{"formula": "hexagonal Pr3Yb3(BO3)5", "sg": "P63mc", "xc": "HSE06", "remark": "4f moments left out", "net moment [μB/atom]": 0.00}
{"formula": "rhombohedral TlScZr2Se6", "sg": "R-3", "xc": "r2SCAN+rVV10", "net moment [μB/atom]": 0.00}